Calculated properties

trigonal Cs2RbCl3 (#164) | an optimally tuned hybrid (PBE-based) | tuned share of exact exchange at short range: 47.1 % | spread of the Wannier function that it's tuned on: 2.02 Å²
Cs2AgBiI6 (P-3m1) | an optimally tuned hybrid (PBE-based) | tuned share of exact exchange at short range: 39.2 % | spread of the Wannier function that it's tuned on: 2.50 Å²
calcite-type CdCO3 | an optimally tuned hybrid (PBE-based) | tuned share of exact exchange at short range: 31.6 % | spread of the Wannier function that it's tuned on: 2.25 Å²
monoclinic Ti2GeO6 (#5) | an optimally tuned hybrid (PBE-based) | tuned share of exact exchange at short range: 27.0 % | spread of the Wannier function that it's tuned on: 1.59 Å²
Ag2HgS2 (C2/m) | an optimally tuned hybrid (PBE-based) | tuned share of exact exchange at short range: 24.9 % | spread of the Wannier function that it's tuned on: 2.81 Å²
monoclinic Li2SnS3 (#15) | an optimally tuned hybrid (PBE-based) | tuned share of exact exchange at short range: 28.4 % | spread of the Wannier function that it's tuned on: 1.95 Å²
trigonal Rb2K4O3 (#164) | an optimally tuned hybrid (PBE-based) | tuned share of exact exchange at short range: 25.1 % | spread of the Wannier function that it's tuned on: 1.49 Å²
Na2GeO3 (Cmc21) | an optimally tuned hybrid (PBE-based) | tuned share of exact exchange at short range: 33.3 % | spread of the Wannier function that it's tuned on: 0.92 Å²
tetragonal CdGaAlS4 (#82) | an optimally tuned hybrid (PBE-based) | tuned share of exact exchange at short range: 32.5 % | spread of the Wannier function that it's tuned on: 2.09 Å²
monoclinic ScHfTi2N5 (#8) | an optimally tuned hybrid (PBE-based) | tuned share of exact exchange at short range: 13.2 % | spread of the Wannier function that it's tuned on: 1.92 Å²
monoclinic KSc2InTe4 (#12) | an optimally tuned hybrid (PBE-based) | tuned share of exact exchange at short range: 28.5 % | spread of the Wannier function that it's tuned on: 6.20 Å²
rock salt AgCl (#225) | an optimally tuned hybrid (PBE-based) | tuned share of exact exchange at short range: 40.0 % | spread of the Wannier function that it's tuned on: 0.75 Å²
tetragonal CsPb2Br5 (#140) | an optimally tuned hybrid (PBE-based) | tuned share of exact exchange at short range: 38.4 % | spread of the Wannier function that it's tuned on: 2.39 Å²
chalcopyrite CuAlSe2 (#122) | an optimally tuned hybrid (PBE-based) | tuned share of exact exchange at short range: 27.4 % | spread of the Wannier function that it's tuned on: 3.28 Å²
tetragonal KCuMoS4 (#82) | an optimally tuned hybrid (PBE-based) | tuned share of exact exchange at short range: 19.0 % | spread of the Wannier function that it's tuned on: 2.42 Å²
cubic Ba2PbTiO6 (#225) | an optimally tuned hybrid (PBE-based) | tuned share of exact exchange at short range: 20.5 % | spread of the Wannier function that it's tuned on: 1.39 Å²